First-principles data

formula & symmetry & case & functional & remark & result \\
\hline
FeCo2Ni & Pmm2 & - & EAM (force field) & - & volume per atom 11.2 Å3/atom \\
CoNiSi4 & Pmmn & neutral Si-on-Co antisite, 24-atom cell & LDA & - & electronic density of states near the Fermi level (within about 0.4 eV) 0.310 states/eV per atom \\
GaIn$_3$Te$_4$ & Pm, monoclinic & two-dimensional structure, 2 ML & r2SCAN+rVV10 & doubtful & electron affinity χ 4.14 eV \\
TiZr$_2$HfN$_4$ & P4/mmm, tetragonal & W atom occupying a Zr lattice site, dopant: W, 25% & r²SCAN & - & electronic density of states near the Fermi level (within about 0.4 eV) 0.353 states/eV per atom \\
Pd$_5$PtSi$_3$ & Cm, monoclinic & neutral Pd vacancy (site 3 of 3), 27 atoms per supercell, pure elements as reference & RPBE & doubtful: it includes the strain energy of another functional's geometry & defect formation energy 1.17 eV \\
PtNi$_7$GeSi$_3$ & Pm, monoclinic & - & revTPSS & - & electronic density of states near the Fermi level (within about 0.4 eV) 0.397 states/eV per atom \\
PdNiSi2 & P21/m & - & PET-OMat-S (machine-learned potential) & - & incompressibility 152 GPa \\
CdMgSe$_2$ & P3m1, trigonal & (11$\bar{2}$0) face, 8.6 Å thin film & LDA & - & calculated direct band gap 1.901 eV \\
beta-Si$_3$N$_4$ & - & neutral N vacancy (site 1 of 2), simulation box of 28 atoms & PBE & doubtful & net spin magnetization integrated over the cell 0.440 Bohr magnetons; highest spin magnetic moment among all atomic sites 0.155 Bohr magnetons \\
AlAs & - & slab model of the (10$\bar{1}$0) surface, with a thickness of about 14 Å & PBE & - & electron affinity χ 3.70 eV \\
Ni$_3$Pd$_2$PtSi$_3$ & Amm2, orthorhombic & (010) face, 15.7 Å thin film & PBEsol & - & E$_{vac}$ − E$_F$ 4.84 eV \\
MgCaF$_4$ & I4$_1$md, tetragonal & Au atom occupying a Ca lattice site, substituted fraction x = 1/4 & PBE+D3 & - & net spin magnetization integrated over the cell 1 Bohr magnetons; highest spin magnetic moment among all atomic sites 0.647 Bohr magnetons \\